First-principles data

| crystal | symmetry | functional | density of electronic states g(E) within roughly 0.2 eV on either side of the Fermi level [states/eV per atom] | average electron speed at the Fermi level [10⁵ m/s] |
|---|---|---|---|---|
| Zr2CO | P4/mmm, no. 123 | revPBE | 0.361 | 7.461 |